HSE06-D3//r2SCAN+rVV10 gives GeH4 adsorbed on fluorinated anatase TiO2(101), with 5.2 terminal F and 5.2 bridging F per nm² (coverage 0.86 per nm², intact) (remark: not checked against measurements) a ΔE_ads (negative means binding) of -0.27 eV.

RPBE//rev-vdW-DF2 predicts that SiH3N(CH3)2 on Si-terminated Mo3Si(110) with 3.0 preadsorbed CO per nm² (supercell area of 1.35 nm²) (remark: the same calculation in rev-vdW-DF2 missed its lab check on clean surfaces) has a binding energy to the surface (negative if bound) of -1.03 eV and a change in E_ads with respect to the pristine surface (positive = less strongly bound) of 0.08 eV.

HSE06-D3//r2SCAN+rVV10 predicts that EtOH adsorbed on hydroxylated monoclinic ZrO2(-111), with 2.3 terminal OH, 2.3 bridging OH and 2.3 H2O per nm² (molecular adsorption, coverage 0.75 nm⁻²) (remark: not checked against measurements) has a ΔE_ads (negative means binding) of -1.18 eV.

optB88-vdW//rev-vdW-DF2 gives atomic I adsorbed on Si-terminated MnP-type RhSi(011) (axes b < a < c) precovered with 8.8 I per nm² (supercell area of 1.58 nm²) (remark: the same calculation in rev-vdW-DF2 missed its lab check on clean surfaces; the layer rearranges into a higher form than its reference, and a lower one may exist) a binding energy to the surface (negative if bound) of -1.04 eV and a change in E_ads with respect to the pristine surface (positive = less strongly bound) of 1.50 eV.